When B4P2O11 in Cm is calculated with DD-r2SCANH, the DD-r2SCANH minimum direct gap minus fundamental gap is 0.03 eV.